* NiIrGe2 in P21/m, #11: r2SCAN crystal density 11.60 g/cm3, nearest-neighbor distance averaged over all atoms 2.424 Å, lattice constant a 4.925 Å, lattice parameter b 3.437 Å, unit-cell parameter c 6.703 Å, conventional unit-cell parameter β 91.68 deg
* CdPbMg2O4 in Pmm2, #25: r²SCAN+rVV10 crystal density 5.616 g/cm3, nearest-neighbor distance averaged over all atoms 2.062 Å, lattice constant a 5.733 Å, lattice parameter b 5.803 Å, unit-cell parameter c 3.842 Å, mean distance between the lead site and the 4 closest atoms 2.379 Å
* Au2SnSb in Fd-3m, #227: r2SCAN crystal density 11.40 g/cm3, nearest-neighbor distance averaged over all atoms 2.845 Å, lattice constant a 11.39 Å
* Sr3Cd2Sn2 in Immm: PBEsol crystal density 5.380 g/cm3, nearest-neighbor distance averaged over all atoms 3.075 Å, lattice constant a 4.521 Å, lattice parameter b 4.795 Å, unit-cell parameter c 20.65 Å, mean distance between the cadmium site and the 3 closest atoms 2.824 Å
* MgPbSnSe3 in P3m1, #156: r2SCAN crystal density 6.288 g/cm3, nearest-neighbor distance averaged over all atoms 2.907 Å, lattice constant a 4.161 Å, unit-cell parameter c 10.34 Å, mean distance between the selenium site and the 6 closest atoms 2.961 Å
* NaMg2InSe4 in C2, #5: PBEsol crystal density 3.718 g/cm3, nearest-neighbor distance averaged over all atoms 2.602 Å
* In2B2Sb3As in P3m1, #156: r²SCAN+rVV10 crystal density 5.912 g/cm3, nearest-neighbor distance averaged over all atoms 2.362 Å, lattice constant a 4.016 Å, unit-cell parameter c 13.90 Å, average first-shell bond length around the Sb site 2.403 Å
* H4PbPCl3 in R3, #146: PBEsol crystal density 3.236 g/cm3, nearest-neighbor distance averaged over all atoms 1.920 Å, lattice constant a 7.821 Å, unit-cell parameter c 10.13 Å, mean distance between the phosphorus site and the 4 closest atoms 1.424 Å
* K2TaBr6 in Fm-3m: r2SCAN crystal density 4.268 g/cm3, nearest-neighbor distance averaged over all atoms 2.814 Å, lattice constant a 10.47 Å, average first-shell bond length around the Br site 2.560 Å
* SnSiSSe3 in P21/m: HSE06+D3 crystal density 4.894 g/cm3, nearest-neighbor distance averaged over all atoms 2.457 Å, lattice constant a 6.321 Å, lattice parameter b 3.598 Å, unit-cell parameter c 12.41 Å, conventional unit-cell parameter β 90.70 deg
* Ti5Ta4Pt in P4/mmm, #123: PBEsol crystal density 11.66 g/cm3, nearest-neighbor distance averaged over all atoms 2.767 Å, lattice constant a 3.196 Å, unit-cell parameter c 16.15 Å, mean distance between the platinum site and the 8 closest atoms 2.732 Å
* SbIr7 in Fm-3m, #225: PBEsol crystal density 20.77 g/cm3, nearest-neighbor distance averaged over all atoms 2.747 Å, lattice constant a 7.770 Å, mean distance between the antimony site and the 12 closest atoms 2.747 Å
* Sr2LiAgIn4Pb2 in Amm2, #38: r2SCAN crystal density 6.994 g/cm3, nearest-neighbor distance averaged over all atoms 2.924 Å, lattice constant a 6.638 Å, lattice parameter b 6.603 Å, unit-cell parameter c 12.61 Å
* YAg2Al2 in I4/mmm, #139: r2SCAN crystal density 5.954 g/cm3, nearest-neighbor distance averaged over all atoms 2.720 Å, mean distance between the silver site and the 5 closest atoms 2.601 Å
* In5GaP4Sb2 in Pmm2, #25: r2SCAN crystal density 5.069 g/cm3, nearest-neighbor distance averaged over all atoms 2.595 Å, lattice constant a 4.273 Å, lattice parameter b 4.274 Å, unit-cell parameter c 18.14 Å, mean distance between the phosphorus site and the 4 closest atoms 2.548 Å
* CoCuAl in Imma, #74: PBEsol crystal density 6.777 g/cm3, nearest-neighbor distance averaged over all atoms 2.425 Å, lattice constant a 4.572 Å, lattice parameter b 4.991 Å, unit-cell parameter c 6.420 Å, mean distance between the cobalt site and the 16 closest atoms 2.788 Å
* PbBi2O6 in P-31m, #162: HSE06 crystal density 8.287 g/cm3, nearest-neighbor distance averaged over all atoms 2.157 Å, lattice constant a 5.580 Å, unit-cell parameter c 5.358 Å, mean distance between the bismuth site and the 6 closest atoms 2.104 Å
* AgInSe2 in Pmn21, #31: r2SCAN crystal density 5.567 g/cm3, nearest-neighbor distance averaged over all atoms 2.569 Å [measured: AgInSe2 (chalcopyrite, I-42d): density 5.81 g/cm³ (X-ray)]
* Zr2NbB6 in R-3m: r2SCAN crystal density 6.336 g/cm3, nearest-neighbor distance averaged over all atoms 2.038 Å, lattice constant a 5.438 Å, unit-cell parameter c 10.45 Å, mean distance between the zirconium site and the 12 closest atoms 2.514 Å
* VIr4Co3 in I4/mmm, #139: r2SCAN (remark: doubtful) crystal density 16.10 g/cm3, nearest-neighbor distance averaged over all atoms 2.579 Å, lattice constant a 3.804 Å, unit-cell parameter c 14.20 Å, mean distance between the cobalt site and the 12 closest atoms 2.632 Å
* ordered WFe3Si0.5Ge1.5 in I4mm, #107: r2SCAN crystal density 11.19 g/cm3, nearest-neighbor distance averaged over all atoms 2.431 Å, lattice constant a 3.929 Å, unit-cell parameter c 18.24 Å, average first-shell bond length around the Fe site 2.606 Å
* low quartz (SiO2): r2SCAN crystal density 2.627 g/cm3, nearest-neighbor distance averaged over all atoms 1.612 Å, lattice constant a 4.925 Å, unit-cell parameter c 5.423 Å, shortest interatomic distance involving Si 1.612 Å [measured: density 2.65 g/cm³ (β-quartz (low-temperature, trigonal), 298 K), a = 4.914, c = 5.405 Å (α-quartz)]
* SnZn4Se4Te in R3m, #160: r²SCAN+rVV10 crystal density 6.530 g/cm3, nearest-neighbor distance averaged over all atoms 2.693 Å, lattice constant a 3.888 Å, unit-cell parameter c 48.02 Å, mean distance between the zinc site and the 6 closest atoms 2.712 Å
* Nb3Al4 in I4/mmm, #139: r2SCAN crystal density 5.444 g/cm3, nearest-neighbor distance averaged over all atoms 2.755 Å, lattice constant a 3.292 Å, unit-cell parameter c 21.77 Å, average first-shell bond length around the Nb site 2.816 Å